With r²SCAN+rVV10, we obtain for the reaction O-H* + HfCpCl3 → O-Hf(C5H5)Cl2* + HCl (HfCpCl3 = trichloro(cyclopentadienyl)hafnium) at a full inhibitor layer of bis(dimethylamino)dimethylsilane (bound by SiMe2(NMe2)2 + H* → SiC4H12N* + C2H7N; 2.1 per nm²), less one molecule per cell, on amorphous SiO2 with 4.1×10¹⁴ OH/cm² (in-plane cell area 1.45 nm²) (remark: one patch of a glass that a learned potential made; the reference layer relaxed to a lower form; the slab has a lower form) a Bader charge of the reacting O atom at the transition state of -1.50 e, a Bader charge of the reacting H atom at the transition state of 0.43 e, a Bader charge of the reacting Hf atom at the transition state of 2.40 e and a Bader charge of the reacting Cl atom at the transition state of -0.47 e.
Calculations on the reaction [CH3O3S]* + Mo(CO)6 → [CH3O3S]Mo(CO)5* + CO at a full inhibitor layer of methanesulfonic acid (bound by MeSO3H + OH* → CH3SO3* + H2O; 3.6 per nm²) on amorphous Al2O3 with 7.2×10¹⁴ OH/cm² (in-plane cell area 1.11 nm²) with r²SCAN+rVV10 (remark: one patch of a glass that a learned potential made; the slab has a lower form) yield a Bader charge of the reacting O atom at the transition state of -1.41 e, a Bader charge of the reacting Mo atom at the transition state of 1.45 e and a Bader charge of the reacting C atom at the transition state of 1.17 e.
With r²SCAN+rVV10, we obtain for the reaction O-[C8H11O2Si]* + Hf(NMe2)4 → O-Hf(NMe2)3* + [C8H11O2Si]NMe2* (Hf(NMe2)4 = tetrakis(dimethylamido)hafnium) at a full inhibitor layer of trimethoxy(phenyl)silane (bound by SiPh(OMe)3 + H* → SiC8H11O2* + CH4O; 2.5 per nm²), less one molecule per cell, on amorphous HfO2 with 6.7 OH per nm² (1.19 nm² cell) (remark: an unconfirmed saddle; one patch of a glass that a learned potential made; the reference layer relaxed to a lower form) a Bader charge of the reacting O atom at the transition state of -1.53 e, a Bader charge of the reacting Si atom at the transition state of 3.22 e, a Bader charge of the reacting Hf atom at the transition state of 2.44 e and a Bader charge of the reacting N atom at the transition state of -1.25 e.